* amorphous Ga-Zn oxide (Ga:Zn = 1:5), O atom (bonded to 1 Ga and 3 Zn; 3.12 Å from the defect) at an O vacancy holding one H (charge -1; as H on metal; the missing O was bonded to 2 Ga and 1 Zn; nearest metals Ga at 1.4 Å, Ga at 1.6 Å, Zn at 1.7 Å, Zn at 3.2 Å and Zn at 3.3 Å): r²SCAN (remark: not checked against measurements; a learned potential made the glass; it may ionize in a larger cell; metals trap two of the electrons, and in HSE06 such forms are almost never as stable as charge +1; without the cell's charged background, about 0.2 eV higher per unit of positive charge; with the core hole its sign may differ) initial-state O 1s core-level binding energy shift relative to the O average in the defect-free film -0.08 eV, initial-state contribution to the O 1s binding energy shift, referenced to the same atom with no defect present -0.32 eV
* orthorhombic antipolar HfO2 (space group No. 61, Pbca) containing lanthanum on 12.5% of its cation sites and charge-balancing oxygen vacancies on 3.12% of its O sites, polar-phase (001) in-plane lattice, ε∥ = +2%, this phase in its lowest-energy epitaxial orientation, single quasirandom Hf28La4O62 supercell: HSE06 on r2SCAN+rVV10 geometries (remark: not checked against measurements; the polar phase is strongly distorted) HOMO offset relative to the polar Pca2_1 film, with levels aligned at the anions 0.00 eV, lowest unoccupied level relative to that of the polar Pca21 film, aligned at the anions 0.01 eV
* surface step NH3* + F* → NH2* + HF* on an Rh(111) slab carrying 11.9 preadsorbed F atoms per nm², periodic surface cell of 1.01 square nanometres: rev-vdW-DF2 (remark: the barrier may be too high, as the path starts above the reactants' lowest state; the saddle has no imaginary mode on a rigid slab) N–H distance in the transition state, breaking bond 1.59 angstrom, TS H···F distance (bond formation) 0.98 angstrom, q_Bader(ads) at the TS -0.09 e, ZPE correction to the forward barrier -0.12 eV
* reaction NiCp(NO)(g) → Ni(s) + 13/4 C(s) + 1/2 CO2(g) + 1/2 N2(g) + 5/4 CH4(g): optB88-vdW//rev-vdW-DF2 (remark: this method missed its lab check, putting depositions too far uphill) reaction energy (electronic) -4.29 eV, Gibbs free energy change at 200 °C for gaseous reactants and products each at 1 bar -5.02 eV, Gibbs free energy change at 300 °C for gaseous reactants and products each at 1 bar -5.16 eV, Gibbs free energy change at 400 °C for gaseous reactants and products each at 1 bar -5.29 eV
* amorphous indium gallium oxide with an atomic In:Ga ratio of 1:1, O atom (bonded to 3 In and 1 Ga; 2.90 Å from the defect) at interstitial H (charge +1; as a hydroxyl; nearest metals Ga at 2.3 Å, Ga at 2.4 Å, Ga at 2.7 Å, Ga at 2.8 Å and In at 2.9 Å): HSE06 on r2SCAN geometries (remark: such values missed their lab check; a learned potential made the glass) ¹⁷O NMR quadrupolar coupling parameter C_Q -1.91 MHz
* clean Ir(111) surface, Si atom (bonded to 2 Cl, and to 3 Ir of the surface) of intact adsorbed SiCl2, at a coverage of 0.98/nm²: PBEsol ΔSCF on r2SCAN+rVV10 geometries (remark: not checked against measurements; at best metastable, as a reacted form is lower) Si 2p3/2 BE shift from Si with 2 bonded Cl neighbors in SiCl2 vapor (WF of the adsorbate-free surface added) -3.08 eV
* freestanding (111)-oriented monoclinic Hf0.5Zr0.5O2 (P21/c) thin film with a thickness of 6 cation layers, Hf and Zr in alternate planes, bare, doped with 1 La for Hf and 1 interstitial H per 49 Å² cell, dopants in the outermost cation layer: one-shot HSE06 on r2SCAN+rVV10 orbitals and geometries (remark: not checked against measurements; the k-mesh can miss a band edge) ionisation energy at the face closer to the dopants 6.93 eV, ionization potential on the side away from the dopants 7.93 eV, surface electron affinity on the side of the slab closer to the dopants 1.43 eV, electron affinity χ on the far side of the film 2.42 eV, theoretical electronic band gap (counting any surface states) 5.50 eV
* amorphous indium zinc oxide with an atomic In:Zn ratio of 1:3, O atom (bonded to 1 In and 3 Zn; 3.36 Å from the defect) at an O vacancy (charge 0; the missing O was bonded to 4 Zn; nearest metals Zn at 1.2 Å, Zn at 1.5 Å, Zn at 2.6 Å, Zn at 3.0 Å and Zn at 3.0 Å): r²SCAN (remark: such values missed their lab check; a learned potential made the glass; it may ionize in a larger cell; includes a lasting rearrangement of the glass) ¹⁷O NMR quadrupolar coupling parameter C_Q -3.38 MHz, EFG asymmetry parameter η 0.46
* the reaction SiH3N(CH3)2* → SiH2N(CH3)2* + H* on Si-terminated C54-TiSi2(111) precovered with 5.9 I per nm², 1.36 nm² cell: r2SCAN+rVV10//rev-vdW-DF2 (remark: the same calculation in rev-vdW-DF2 missed its lab check on clean surfaces' barriers; the layer has a lower arrangement that the search missed; the saddle has no imaginary mode on a rigid slab; the surface itself rearranges; any barrier to entering the layer is left out) transition-state energy relative to the gas-phase reactant 0.31 eV
* Na adatom on freestanding 1H-MoS2 (monolayer, ε = 4% biaxial tension) with one S vacancy on each side, nearest to each other: r2SCAN+rVV10 (remark: this method missed its lab check) depth of the deepest binding site below the free-atom energy (positive if bound) 2.74 eV, lowest-energy-site energy with respect to bulk sodium -1.60 eV, most favorable site energy, adatom on the perfect sheet as reference -0.60 eV
* atomic Cl on the Si-terminated hexagonal MoSi2(10-11) surface, Cl coverage 1.4 atoms/nm², lowest-energy site: r2SCAN+rVV10 on rescaled rev-vdW-DF2 geometries (remark: the same calculation in rev-vdW-DF2 missed its lab check on pure metals) E_ads(Cl) with μ_Cl = E(HCl, g) − ½ E(H2, g), negative if exothermic -1.38 eV
* gas-phase dissociation Fe(chd)(CO)3 → Fe(chd)(CO)2 + CO, chd: 1,3-cyclohexadiene: ωB97M-V//ωB97X-D3(BJ) (remark: not checked against measurements; a ground state's spin is unsure) BDE(0 K) 1.75 eV